Formula  Case  Theory  Bond length from Ga to the ligand's phenolic O [Å]  Shortest bond length from Ga to water [Å]  Longest bond length from Ga to water [Å]
aqueous [Ga(C6H4O2)(H2O)4]⁺  octahedral, singlet, ligand bound by 2 phenolic O; ligand, in any protonation state: catecholate  B3LYP-D4/C-PCM with no outer waters  1.909  2.030  2.090